Tl2InGaTe4 in #125, temperature: 600, carriers: electrons, doping: 19 by DFT-r2SCAN -> n-type power factor anisotropy at 600 K (AMSET, best-axis peak over worst-axis value at the same doping) 1.6, peak n-type ZT at 600 K with an assumed lattice thermal conductivity 0.61, conduction-band deformation potential 1.5 eV, high-frequency dielectric constant ε_∞ used in the AMSET calculation 11.5
In4Se5 in C2, temperature: 600, carriers: electrons, doping: 19 by DFT-r2SCAN -> n-type power factor anisotropy at 600 K (AMSET, best-axis peak over worst-axis value at the same doping) 50.9, peak n-type ZT at 600 K with an assumed lattice thermal conductivity 0.35, conduction-band deformation potential 2.4 eV, high-frequency dielectric constant ε_∞ used in the AMSET calculation 7.9